Calculations on the ligand-exchange pathway from HfH$_3$I + SiH$_4$ to HfH$_4$ + SiH$_3$I in the gas phase with ωB97X-D3(BJ) yield a r(Hf–I) of the reacting bond in the first reactant of 2.66 Å, a MBO(Hf–I) for the reacting bond in the first reactant of 1.17, a Hirshfeld partial charge on the Hf atom of the first reactant of 0.66 e, a length of the reacting Si–H bond in the second reactant of 1.48 Å, a Mayer bond order of the reacting Si-H bond in the second reactant of 0.96 and a Hirshfeld charge of the silicon atom in the second reactant of 0.29 e.